First-principles data

Compound  Space group  Functional  Remark  E_mix (ref. AuTe2Cl and AuTe2Br, both Cm) [meV per atom]
Au3Te6Br2Cl  #1  revPBE0+SOC  doubtful: it includes the strain energy of another functional's geometry  0.791